Computed values

crystal, symmetry, method, result
SrPb₂SnO, P4/mmm, SevenNet-l3i5 (machine-learned potential), ΘD (elastic) 148.3 K
LaRuIrAsP, C222₁, DFT-r2SCAN, DOS within ~0.4 eV of EF 0.464 states/eV per atom